DFT results

We ran r2SCAN+rVV10 on P42/nmc Zn3P2(001) on F-43m CdS(100) and found that its work per unit area to separate the interface into two free surfaces is 1.50 J/m², its shortest interatomic distance across the interface is 2.29 Å and its interfacial dipole shift is -1.75 eV.

We ran r2SCAN+rVV10 with dielectric-dependent hybrid r2SCAN band edges on cubic Ge(110) covered by cubic InP(110) (remark: this method missed its lab check) and found that its band offset CBM(InP) − CBM(Ge) is -0.01 eV. As measured, the interface of Ge with InP has a conduction band offset of 0.04 eV (in size, (110) face, amorphous Ge overlayer, photoemission).

We ran HSE06 + SOC on Al0.3125Ga0.6875N/AlN on AlN(0001) (remark: this method failed a lab check: barrier for holes) and found that its band offset VBM(Al$_{0.3125}$Ga$_{0.6875}$N) − VBM(AlN) is 0.607 eV.

We ran r²SCAN on Mo3Os on amorphous Al2O3 (remark: a learned potential made the glass) and found that its vacuum work function of the electrode cleaved from the insulator is 4.045 eV and its work of separation W$_{sep}$ without relaxation is 2.273 J/m².